{"compound": "W₅N₆", "space_group": "P6₃/mcm", "system": "(101̄3)-oriented surface", "method": "r2SCAN", "surface energy [J/m²]": 2.13}
{"compound": "Y₂CTe", "space_group": "R3̄m", "system": "temperature: 300", "method": "HSE06", "share of the heat-carrying phonons' scattering that is by four-phonon collisions at 300 K by the Boltzmann equation in HSE06 [%]": 7.8, "free path beyond which half of the heat is carried at 300 K by the Boltzmann equation in HSE06 [nm]": 15.6, "rise in the lattice thermal conductivity in HSE06 at 300 K with one isotope of each element [%]": 1.7}
{"compound": "Nb₄ZnSi", "space_group": "P4/mcc", "system": "(221)-oriented surface", "method": "r2SCAN", "surface energy [J/m²]": 2.51}
{"compound": "RhO₂ (rhodium dioxide)", "space_group": "P4₂/mnm", "system": "spin polarization neglected", "method": "r2SCAN", "density [g/cm³]": 7.21, "cohesive energy [eV/atom]": 4.64, "states at Fermi level [per eV per atom]": 0.594, "measured": "RhO2 (tetragonal, P42/mnm): density = 7.2 g/cm³ (298 K)"}